{"compound": "gaseous NiH(dmamp)", "system": "name: (1-dimethylamino-2-methyl-2-propoxo)hydridonickel", "method": "ωB97M-V//ωB97X-D3(BJ)", "remark": "spin-contaminated", "H 1s contribution to the orbital from which the electron is removed in vertical ionisation [%]": 30, "Ni 3d contribution to the orbital from which the electron is removed in vertical ionisation [%]": 28, "N 2p contribution to the orbital from which the electron is removed in vertical ionisation [%]": 16, "Ni 4s contribution to the orbital from which the electron is removed in vertical ionisation [%]": 15, "RMS radius of the orbital vacated by vertical ionization [Å]": 1.7}